Crystal  System  Functional  Remark  Overall reaction energy per atom removed [eV]
ScF3(100) at its fivefold site  reaction Sc* + 3 F* + Hdmae(g) → Sc vacancy + ScF2(dmae)(g) + HF(g) (dmae = 2-dimethylaminoethoxide) at a top Sc atom (originally bonded to 5 F), 1.62 nm² cell  ωB97M-V//r2SCAN+rVV10  r2SCAN+rVV10 missed its lab check on which materials etch; includes a rearrangement of the surface; the vacancy's form may be peculiar to r2SCAN+rVV10  4.97